DFT results

Ge₃SiO₈ (P2/m)
functional: QSGW
calculated band gap: 6.19 eV

alpha-tantalum hemicarbide, substitutional Zr on the Ta site, 1 in 18
functional: DFT (r2SCAN)
density of states within about 0.4 eV of the Fermi level: 0.259 states/eV per atom

Ir₄Rh₆Ni₃Pt (P1)
functional: HISS
density of states within about 0.4 eV of the Fermi level: 0.765 states/eV per atom
energy of mixing from Ir2Rh3Pt2 and Ir2Rh3Ni2 in the C2/m structure: -1.851 meV/atom

SnSi₁₅ (P3m1), neutral Si vacancy (site 5 of 15), 64-atom cell, Si-rich
functional: hybrid DFT (HSE06)
remark: doubtful: it includes the strain energy of another functional's geometry
formation energy: 3.01 eV

Cu₂HgSnSeTe₃ (Cm), substitutional As on the Se site, 1 in 4
functional: DFT (r2SCAN)
density of states within about 0.4 eV of the Fermi level: 0.257 states/eV per atom

Cd₇HgS₆Se₂ (P3m1)
functional: DFT (r2SCAN)
lattice constant a: 4.210 Å
lattice constant c: 27.42 Å

Mg3CdSn2O6 (Pm), Cu substituting for Sn (4-fold site), 1 in 4
functional: DFT-PBEsol
net spin moment of the cell: 1 μB
largest spin moment on one atom: 0.516 μB

Ba3Hf2VO9 (P-3m1), neutral Hf interstitial, 30-atom cell, from the pure elements
functional: SOGGA
remark: doubtful: it includes the strain energy of another functional's geometry
formation energy: 4.45 eV

lanthanum diarsenide (LaAs₂) (P2₁/c), (010)-oriented surface, 13.7 Å film
functional: hybrid DFT (HSE06)
remark: doubtful
work function: 3.26 eV

Sc₄IrAl₃ (Pmmm), neutral Al vacancy (next to 4 Al, 2 Ir and 8 Sc), 32-atom cell, from the pure elements
functional: hybrid DFT (HSE06)
remark: doubtful: it includes the strain energy of another functional's geometry
formation energy: 1.25 eV

Ti2IrGe2 (P4/mnc), (100) surface, 12.8 Å film
functional: DFT (r2SCAN)
work function: 3.97 eV

CoAuIn (P3m1), (112̄0)-oriented surface, 4.4 Å film
functional: DFT (r2SCAN)
calculated band gap: 0.00 eV